First-principles data

Crystal; Symmetry; Case; Functional; Result
AgCd(NO2)3; C2; -; GW (G0W0 from r2SCAN); theoretical E_gap 4.38 eV
ordered Na₀.₅Li₂.₅Sn; #160; -; r2SCAN meta-GGA; V/N 19.9 Å³/atom
LaNi2P2; I4/mmm; element: Ni; r2SCAN, with a core hole; "site-averaged nickel 2p3/2 XPS binding energy calculated with a core hole 852.65 eV; range of Ni 2p3/2 core-level binding energies across sites 0.00 eV"
ordered AgTe₀.₅S₁.₅; #9; -; r2SCAN+rVV10; "ρ 5.39 g/cm³; energy relative to competing phases -5 meV atom⁻¹; cohesive energy 3.10 eV atom⁻¹"